Simulation summary

| Formula | Space group | Case | Theory | Remark | Equilibrium activation energy for diffusion by the V vacancy mechanism, relative to its most stable site (V-rich limit) [eV] | Equilibrium E<sub>a</sub> for V-vacancy-assisted diffusion from the ground-state site, N-rich [eV] |
|---|---|---|---|---|---|---|
| hexagonal vanadium(III) nitride | P-6m2 | Ni in solid solution, rich limits from the elemental reference phases or the onset of spontaneous vacancy formation, neglecting secondary compound phases | optB86b-vdW on r²SCAN geometries | the same calculation in r2SCAN missed its lab check | 6.61 | 3.88 |
| trigonal divanadium nitride | P-31m | Re in solid solution, rich limits from the elemental reference phases or the onset of spontaneous vacancy formation, neglecting secondary compound phases | PBEsol on r²SCAN geometries | the same calculation in r2SCAN missed its lab check | 6.04 | 4.35 |